First-principles data

SrCu2O2 (#141) was studied in r2SCAN+rVV10, where its net spin moment equals 0.00 μ_B/atom.

X1-Tb2SiO5 was studied in HSE06 (remark: 4f moments left out), where its net spin moment equals 0.00 μ_B/atom.

Within r2SCAN+rVV10, LiBiTiO4 (#13) is found to have a me* of 1.03 mₑ.

LiPr2TaO6 (#14) was studied in r2SCAN (remark: 4f moments left out), where its net spin moment equals 0.00 μ_B/atom.

Within r2SCAN+rVV10, BiCu2SbS4 (#14) is found to have a bulk modulus B of 60 GPa.

Within r2SCAN, Mn3Pd2Ge4 (#6) is found to have a formation enthalpy of -0.16 eV atom⁻¹.

HfTiNbSnB5 (#187) was studied in r2SCAN, where its formation enthalpy equals -0.84 eV atom⁻¹.

Within r2SCAN, Pb12Ti11TcO35F (#42) is found to have a cell volume per atom of 13.4 Å³/atom.

Ru3GaGe2 (#65) was studied in r2SCAN, where its shear modulus equals 72 GPa and its E equals 196 GPa.

the Cd2Si2SbAs3 (110) surface (#5) (against: TiO2) was studied in r2SCAN+rVV10, where its semi-local DFT ionization potential (IP) equals 5.01 eV and its electron affinity at the semilocal level equals 4.22 eV.

the Th2Ni11Zn6 (21-31) surface (#166) (no spin) was studied in r2SCAN, where its γ_surf equals 1.70 J m-2.

La4Ni3O9 (#36) (element: O) was studied in r2SCAN+U, where its surface oxygen vacancy formation energy equals 5.30 eV.

Within r2SCAN+rVV10, Ge4V4Re2O25 (#2) is found to have a cell volume per atom of 15.2 Å³/atom.

Within HSE06+D3, 18H-silicon carbide is found to have a computed Eg^dir of 4.39 eV and a mass density of 3.31 g/cm^3. In experiments on SiC (P63mc), the density is 3.217 g/cm³ (green abrasive grain, 99.5% SiC). In experiments on SiC (cubic, F-43m), the smallest direct gap is 6.0 eV (300 K).

Within r2SCAN, CaYNiGa3 (P-4m2) is found to have a formation enthalpy of -0.64 eV atom⁻¹.

Zr3In (#51) was studied in r2SCAN, where its bulk modulus B equals 98 GPa.